HSE06 hybrid DFT run on monoclinic Ag₂Ga₂S₃Te (space group C2, No. 5), -1.5% equibiaxial strain in (010) finished: longest distance from Ag to its first shell of neighbours = 2.773 Å, strain normal to the (010) plane = 1.938 %
GGA-PBEsol run on monoclinic Sr₆Ag₃AlSn₂ (space group C2, No. 5), +2% [001] uniaxial strain finished: longest distance from Ag to its first shell of neighbours = 2.911 Å, mean transverse strain = -0.431 %
HSE06 hybrid DFT run on triclinic BeAg₂GeTe₃Se (space group P1, No. 1), +1.5% equibiaxial strain in (001) finished: longest distance from Ag to its first shell of neighbours = 2.849 Å, strain normal to the (001) plane = -1.980 %
r2SCAN+D3(BJ) run on AgGeSeS2 (space group C2/m), -1.5% biaxial strain in the (001) plane finished: longest distance from Ag to its first shell of neighbours = 2.601 Å, strain normal to the (001) plane = 1.623 %